Simulation summary

An In atom (neighbours O at 2.05, 2.15, 2.15, 2.17 and 2.18 Å; nearest metal Ga at 3.07 Å; 3.03 Å from the defect) at an O vacancy holding one H (charge 0; as H on metal; the missing O was bonded to 2 In, 1 Ga and 1 Zn; nearest metals Zn at 2.0 Å, Ga at 2.2 Å, In at 2.6 Å, In at 2.9 Å and Ga at 3.2 Å) in a-InGaZnO4 (low density, 4.75 g/cc) was studied in r²SCAN (remark: not checked against measurements; a learned potential made the glass; this method's Ga and In couplings were 30 to 70% too small in two measured radicals; the isotropic part lacks core polarization; this form is never the stable one in HSE06), where its isotropic ¹¹⁵In hyperfine coupling equals 60.9 MHz, its principal ¹¹⁵In hyperfine value (smallest in size) equals 60.1 MHz, its principal ¹¹⁵In hyperfine value (middle in size) equals 60.2 MHz and its principal ¹¹⁵In hyperfine value (largest in size) equals 62.3 MHz.